Calculations on tetragonal Fe₂Zn (space group I4/mmm) with r²SCAN+rVV10 yield a net magnetic moment μ of 1.70 μ_B/atom.

With DFT (r2SCAN), we obtain for rhombohedral Li₂Sr₂Mg₁₅ (space group R-3m) a net magnetic moment μ of 0.00 μ_B/atom.

With DFT (r2SCAN), we obtain for Sc6TeSe5 (space group C2/m) a net magnetic moment μ of 0.00 μ_B/atom.

With DFT (r2SCAN), we obtain for monoclinic In₅P₃Te₃ (space group Cm) a net magnetic moment μ of 0.00 μ_B/atom.

Calculations on zinc-blende ZnTe with DFT (PBEsol) yield a net magnetic moment μ of 0.00 μ_B/atom.

Calculations on tetragonal Cu₈Si (space group I4/mmm) with optB86b-vdW yield a net magnetic moment μ of 0.00 μ_B/atom.

Calculations on ZrRh2Cu (space group Fm-3m) with DFT (r2SCAN) yield a net magnetic moment μ of 0.00 μ_B/atom.

Calculations on orthorhombic KTaB₂O₆ (space group Pmn2₁) with hybrid DFT (HSE06) yield a net magnetic moment μ of 0.00 μ_B/atom.

Calculations on zinc-blende ZnPo with hybrid DFT (HSE06) yield a net magnetic moment μ of 0.00 μ_B/atom.

Calculations on orthorhombic Ba₃ZnO₄ (space group Pnma) with hybrid DFT (HSE06) yield a net magnetic moment μ of 0.00 μ_B/atom.

With DFT (r2SCAN), we obtain for tetragonal PbDy₂O₂ (space group I4/mmm) (remark: 4f moments left out) a net magnetic moment μ of 0.00 μ_B/atom.

With DFT (r2SCAN), we obtain for rhombohedral Sr₃Lu₄O₉ (space group R32) a net magnetic moment μ of 0.00 μ_B/atom.

With DFT (r2SCAN), we obtain for hexagonal Y₃Cu₂In₃ (space group P-62m) a net magnetic moment μ of 0.00 μ_B/atom.

With r²SCAN+rVV10, we obtain for orthorhombic LuPdP (space group Pnma) a net magnetic moment μ of 0.00 μ_B/atom.

Calculations on orthorhombic Y₅Ni₂Al₃ (space group Cmcm) with DFT (r2SCAN) yield a net magnetic moment μ of 0.00 μ_B/atom.

With hybrid DFT (HSE06), we obtain for hawleyite (CdS) a net magnetic moment μ of 0.00 μ_B/atom.

With DFT (PBEsol), we obtain for MnP-type PdGe a net magnetic moment μ of 0.00 μ_B/atom.

With hybrid DFT (HSE06), we obtain for rhombohedral Rh₂(SO₄)₃ (space group R-3) a net magnetic moment μ of 0.00 μ_B/atom.

With DFT (r2SCAN), we obtain for orthorhombic KSrNb₂O₆F (space group Immm) a net magnetic moment μ of 0.00 μ_B/atom.

With r²SCAN0, we obtain for cubic SrCa₃O₄ (space group Pm-3m) a net magnetic moment μ of 0.00 μ_B/atom.

With DFT (r2SCAN), we obtain for tetragonal ScTi₂Al₅ (space group P4/mmm) a net magnetic moment μ of 0.00 μ_B/atom.

Calculations on orthorhombic Ca₃MgTe₄ (space group Cmmm) with r²SCAN+rVV10 yield a net magnetic moment μ of 0.00 μ_B/atom.

With DFT (r2SCAN), we obtain for Sc5Pt2 (space group Ibam) a net magnetic moment μ of 0.00 μ_B/atom.

With r²SCAN+rVV10, we obtain for rhombohedral Sc₄Se₃S (space group R-3m) a net magnetic moment μ of 0.00 μ_B/atom.